Simulation summary

With BEEF-vdW, we obtain for ordered BaZn2Al0.5Ga0.5In (space group Amm2, #38) a density of electronic states g(E) within roughly 0.2 eV on either side of the Fermi level of 0.455 states/eV per atom. With GGA-PBEsol, we obtain for Ta2Ge (space group I4/mmm, #139) a density of electronic states g(E) within roughly 0.2 eV on either side of the Fermi level of 0.485 states/eV per atom and a mean magnitude of the group velocity on the Fermi surface of 5.371 10⁵ m/s. With r²SCAN, we obtain for TaAu5 (space group C2/m, #12) a density of electronic states g(E) within roughly 0.2 eV on either side of the Fermi level of 0.367 states/eV per atom. Calculations on Tl2HgTe2 (space group P2_1/m, #11) with AM05 yield a density of electronic states g(E) within roughly 0.2 eV on either side of the Fermi level of 0.442 states/eV per atom. With HSE06, we obtain for B2 NiMn (space group Pm-3m) (+4.5% uniaxial strain along [111], other dimensions held) a density of electronic states g(E) within roughly 0.2 eV on either side of the Fermi level of 0.134 states/eV per atom, a spin polarization near EF of 99.83 %, a largest on-site spin moment of 4.107 μ_B, an energy relative to the unstrained structure of 19.81 meV atom⁻¹ and a σ (uniaxial, tension positive) of 10.93 GPa. With HSE06, we obtain for CaTiPt2Ga (space group I-4m2, #119) a density of electronic states g(E) within roughly 0.2 eV on either side of the Fermi level of 0.665 states/eV per atom. Calculations on PdAu2Zn2 (space group R-3m) (-1.5% biaxial strain in the (0001) plane) with GGA-PBEsol yield a density of electronic states g(E) within roughly 0.2 eV on either side of the Fermi level of 0.209 states/eV per atom, an energy relative to the unstrained structure of 5.606 meV atom⁻¹ and an average in-plane stress (σxx + σyy)/2 (tensile > 0) of -4.010 GPa. Calculations on Rh3PtGa2 (space group P2/m, #10) with PBEsol+SOC yield a density of electronic states g(E) within roughly 0.2 eV on either side of the Fermi level of 0.701 states/eV per atom. Calculations on Sn5GeSi3C (space group Cm, #8) (-4.5% (001) biaxial strain) with r²SCAN yield a density of electronic states g(E) within roughly 0.2 eV on either side of the Fermi level of 0.064 states/eV per atom, an energy relative to the unstrained structure of 42.45 meV atom⁻¹ and an average in-plane stress (σxx + σyy)/2 (tensile > 0) of -6.312 GPa. Calculations on CoB (space group Pnma) (+3% biaxial strain in the (010) plane) with LDA yield a density of electronic states g(E) within roughly 0.2 eV on either side of the Fermi level of 0.312 states/eV per atom, an energy relative to the unstrained structure of 20.87 meV atom⁻¹ and an average in-plane stress (σxx + σyy)/2 (tensile > 0) of 14.16 GPa. Calculations on Pd3B (space group P6322) with r²SCAN yield a density of electronic states g(E) within roughly 0.2 eV on either side of the Fermi level of 0.324 states/eV per atom. Calculations on Rh3Zn2In (space group P4/mmm) with GGA-PBEsol yield a density of electronic states g(E) within roughly 0.2 eV on either side of the Fermi level of 0.407 states/eV per atom, a VRH shear modulus G of 83.69 GPa, an aggregate Young's modulus Y (VRH) of 219.2 GPa, an elastic stiffness constant C11 of 263.2 GPa, an elastic stiffness constant C12 of 152.8 GPa and an elastic stiffness constant C13 of 154.6 GPa. With MN12-L, we obtain for Bi2O2Te (space group I4/mmm, #139) (+1.6% (110) biaxial strain) a density of electronic states g(E) within roughly 0.2 eV on either side of the Fermi level of 0.049 states/eV per atom. Calculations on SrMgLaIn (space group P4mm, #99) with HSE06 yield a density of electronic states g(E) within roughly 0.2 eV on either side of the Fermi level of 0.580 states/eV per atom, a mean magnitude of the group velocity on the Fermi surface of 3.884 10⁵ m/s, a VRH shear modulus G of 17.74 GPa, an aggregate Young's modulus Y (VRH) of 44.88 GPa, an elastic stiffness constant C11 of 45.07 GPa and an elastic stiffness constant C12 of 24.01 GPa. Calculations on Hf4PdAl (space group I422, #97) with mBEEF yield a density of electronic states g(E) within roughly 0.2 eV on either side of the Fermi level of 0.995 states/eV per atom. With N12-SX, we obtain for IrPt3 (space group P4/mmm, #123) (remark: doubtful) a density of electronic states g(E) within roughly 0.2 eV on either side of the Fermi level of 0.896 states/eV per atom. Calculations on GeSi8C (space group R3m, #160) (+0.5% (10-10) biaxial strain) with TM yield a density of electronic states g(E) within roughly 0.2 eV on either side of the Fermi level of 0.072 states/eV per atom. Calculations on ε-W2C with rSCAN yield a density of electronic states g(E) within roughly 0.2 eV on either side of the Fermi level of 0.553 states/eV per atom. With LAK, we obtain for V2Ir3Ga (space group P4/mmm) a density of electronic states g(E) within roughly 0.2 eV on either side of the Fermi level of 0.786 states/eV per atom. With LDA, we obtain for AuPd2Sn2Sb (space group R-3m) (on the lattice of AuIn2Sn2Sb) (remark: doubtful) a density of electronic states g(E) within roughly 0.2 eV on either side of the Fermi level of 0.546 states/eV per atom. With HISS, we obtain for MgAu3B (space group Amm2, #38) a density of electronic states g(E) within roughly 0.2 eV on either side of the Fermi level of 0.252 states/eV per atom. With r²SCAN, we obtain for ordered Ba0.75Ca0.25 (space group P-6m2, #187) a density of electronic states g(E) within roughly 0.2 eV on either side of the Fermi level of 1.485 states/eV per atom, a direction-averaged Drude plasma frequency of 1.914 eV, a free-carrier plasma energy in the ab plane of 1.893 eV, a ħω_p,c of 1.955 eV, a direction-averaged ρλ of 34.90 10⁻¹⁶ Ω m² and a basal-plane ρλ of 36.83 10⁻¹⁶ Ω m². With r2SCAN+SOC, we obtain for PbGeTe4 (space group I422) (+1% biaxial strain in the (001) plane, other dimensions held) a density of electronic states g(E) within roughly 0.2 eV on either side of the Fermi level of 0.130 states/eV per atom, an energy relative to the unstrained structure of 2.056 meV atom⁻¹ and an average in-plane stress (σxx + σyy)/2 (tensile > 0) of 1.042 GPa. With HSE06, we obtain for GaAlAs2Sb4 (space group Cm) a density of electronic states g(E) within roughly 0.2 eV on either side of the Fermi level of 0.165 states/eV per atom.